Calculated properties

- Li$_4$MnO$_{16}$P$_4$V$_3$ (Pm, #6): HSE calculated least direct gap 4.03 eV
- Ag$_2$Cl$_8$NpSr (P$\bar{1}$, #2): r²SCAN+rVV10 calculated least direct gap 1.20 eV, calculated band gap with spin-orbit coupling 1.24 eV